DFT results

Calculations on RuCo3Si4 (R3, no. 146) (+2% biaxial strain in the (0001) plane) with MACE-MPA-0 (machine-learned potential) yield a ΔE vs. the undeformed cell of 10.94 meV atom⁻¹ and a mean in-plane normal stress in the tension-positive convention of 7.428 GPa.
Calculations on ZrAl (P4/mmm, no. 123) (-1.6% uniaxial strain along [001]) with MACE-MPA-0 (machine-learned potential) yield a ΔE vs. the undeformed cell of 2.150 meV atom⁻¹ and a uniaxial stress (tension positive) of -2.221 GPa.
Calculations on Ge3Sn3N8 (Pm, no. 6) (+1% uniaxial strain along [001]) with DFT (PBE) yield a ΔE vs. the undeformed cell of 0.348 meV atom⁻¹ and a uniaxial stress (tension positive) of 1.003 GPa.
With PET-OMAD-S (machine-learned potential), we obtain for Cd2SeTe (R3m, no. 160) (+1% biaxial strain in the (0001) plane) a ΔE vs. the undeformed cell of 1.436 meV atom⁻¹ and a mean in-plane normal stress in the tension-positive convention of 0.739 GPa.
Calculations on HfTaC2 (P2/m, no. 10) (+2.4% uniaxial strain along [100]) with SevenNet-0 (machine-learned potential) yield a ΔE vs. the undeformed cell of 6.460 meV atom⁻¹ and a uniaxial stress (tension positive) of 7.368 GPa.
With PET-MAD-S 1.6+D3(BJ) (machine-learned potential), we obtain for rhombohedral perovskite GaLaO3 (-1.2% biaxial strain in the (0001) plane) a ΔE vs. the undeformed cell of 4.014 meV atom⁻¹ and a mean in-plane normal stress in the tension-positive convention of -4.672 GPa.
With DFT (PBEsol), we obtain for LiAu6Cd (P4/mmm) (+4.5% shear strain between [110] and [001]) a ΔE vs. the undeformed cell of 3.266 meV atom⁻¹ and a τ_shear of 1.423 GPa.
With DFT (PBEsol), we obtain for BaTiO3 (Amm2) (+1.5% uniaxial strain along [001]) a ΔE vs. the undeformed cell of 1.317 meV atom⁻¹ and a uniaxial stress (tension positive) of 2.431 GPa.
Calculations on BiTe (P-3m1, no. 164) (+2.4% biaxial strain in the (0001) plane) with PBE+D3(BJ) yield a ΔE vs. the undeformed cell of 7.459 meV atom⁻¹ and a mean in-plane normal stress in the tension-positive convention of 1.443 GPa.
Calculations on CsTlF3 (Fm-3m, no. 225) (-2% biaxial strain in the (001) plane) with DFT-LDA yield a ΔE vs. the undeformed cell of 6.703 meV atom⁻¹ and a mean in-plane normal stress in the tension-positive convention of -2.371 GPa.
Calculations on ZrCl4 (P2/c, no. 13) (-1.2% biaxial strain in the (001) plane) with PET-OMat-S+D3(BJ) (machine-learned potential) yield a ΔE vs. the undeformed cell of 0.510 meV atom⁻¹ and a mean in-plane normal stress in the tension-positive convention of -0.266 GPa.
Calculations on Li2TaNbO6 (R3, no. 146) (+3% shear strain between [1-100] and [11-20]) with PET-OMAD-S (machine-learned potential) yield a ΔE vs. the undeformed cell of 2.306 meV atom⁻¹ and a τ_shear of 2.337 GPa.